DFT results

Compound; Symmetry; Case; Theory; Electron band mass [m_e]
CaCdF4; R-3m; +1.5% biaxial strain in the (10-10) plane; DFT (PBE); 0.56
HfZr2TiO8; Pm; -1.5% biaxial strain in the (001) plane; DFT (PBEsol); 1.21